First-principles data

When a substrate-free Hf₀.₅Zr₀.₅O₂ film 8 cation layers thick, cut parallel to the (100) plane of the tetragonal P42/nmc crystal (hkl for a 3.6 × 3.6 × 5.2 Å cell, Hf/Zr planes alternating, +1 O (peroxide) per face per 37 Å²) is calculated with one-shot HSE06 on r²SCAN+rVV10 orbitals and geometries (remark: not checked against measurements; it may have no barrier to the lower form; only metastable), the surface energy (mean of both faces, relative to the crystal and free O2 at 0 K) is 1.64 J/m² and the E_rel w.r.t. monoclinic P21/c bulk and O₂(g) at 0 K is 600.2 meV per cation.